Computed values

## Ce4Pt3GeIn2 in No. 38
PBEsol results
average volume per atom: 22.5 Å³ per atom

## HfW3Se5Te3 in No. 156
r2SCAN+rVV10 results
average volume per atom: 23.6 Å³ per atom

## zirconium disulfide in No. 186, biaxial ε∥ = -1%, (0001) plane
LDA results
remark: doubtful: differences from other cells or methods may come from unequal k-meshes, smearings or other settings
electron effective mass: 0.65 m_e

## Ba6Sr5CaMg4 in No. 12, biaxial ε∥ = -1%, (010) plane
PBEsol results
average volume per atom: 45.4 Å³ per atom

## RaAg2SiTe4 in No. 23
mBEEF results
electron effective mass: 0.37 m_e

## Au2Cu3 in C2/m
PET-OMAD-S (machine-learned potential) results
softest optical mode frequency at q = 0 (negative if unstable): 93.72 cm^-1

## MoSeTe, 2D form
rSCAN results
remark: doubtful
EA: 3.70 eV

## MnAl2GeO6 in No. 146
HISS results
computed Eg: 5.40 eV

## Bi2GaSbTe6 in No. 6, at the lattice parameters of Bi2InSbTe6
HSE06 results
computed Eg: 0.49 eV

## Co5Al4 in I4/mmm, -3% biaxial strain in the (001) plane
PBEsol results
magnetic moment: 0.33 μ_B/atom

## ScTaRuIn in No. 99, at the lattice parameters of ScZrRuIn
r2SCAN results
near-Fermi-level density of states (DOS, window half-width ≈ 0.2 eV): 1.029 states/eV per atom
mean Fermi velocity ⟨vF⟩: 2.108 10⁵ m/s

## Ti3V2C3N2 in No. 139
r2SCAN+SOC results
computed Eg: 0.00 eV

## Sn4Si3 in No. 160, biaxial ε∥ = -1%, (0001) plane
r2SCAN results
average volume per atom: 27.9 Å³ per atom

## ScRh4In3 in No. 166, applied [1-100]–[0001] shear of +4.5%
r2SCAN results
energy difference ΔE with respect to the unstrained lattice: 6.694 meV/atom
shear stress component: 2.839 GPa

## NaAg3ZrSe2S2 in No. 35
TASK results
median optical transition energy E_med: 6.325 eV

## Pt3Ag5 in No. 65
EAM (force field) results
average volume per atom: 15.6 Å³ per atom

## perovskite-type Mn4C, +1.2% axial strain in the [001] direction
SevenNet-l3i5 (machine-learned potential) results
energy difference ΔE with respect to the unstrained lattice: 1.475 meV/atom
uniaxial stress (tension positive): 3.657 GPa

## Cs2SCl2Br4 in No. 139, at the lattice parameters of Cs2SeCl2Br4
LC-ωPBE results
computed Eg: 6.76 eV

## U2Cu4Bi5 in No. 139
PBEsol results
remark: not the ground state
computed Eg: 0.00 eV

## LaTiNbO6 in No. 163
SevenNet-l3i5 (machine-learned potential) results
softest optical mode frequency at q = 0 (negative if unstable): -81.24 cm^-1

## NbV7B8 in No. 5, biaxial ε∥ = +3%, (001) plane
PET-MAD-S 1.6 (machine-learned potential) results
energy difference ΔE with respect to the unstrained lattice: 30.28 meV/atom
average in-plane normal stress (+ tensile, − compressive): 16.34 GPa

## BiNiO3 in R3c
PBEsol+DMFT results
largest paramagnetic-state d-shell local moment at long times: 0.621 μB
largest unscreened (instantaneous) d-shell local moment: 1.382 μB
QP mass enhancement: 2.651

## ZrVCu2Ga4 in No. 99, +1.5% axial strain in the [100] direction
r2SCAN results
cell parameter along the c axis: 8.372 angstrom
density: 7.461 g/cm³
mean nearest-neighbor separation: 2.598 angstrom
distance from vanadium to the closest atom in its first coordination shell: 2.624 angstrom
d_max from V to its first coordination shell: 2.813 angstrom
⟨ε⊥⟩: -0.456 %

## LuI3O9 in No. 14
revPBE0 results
computed Eg: 5.37 eV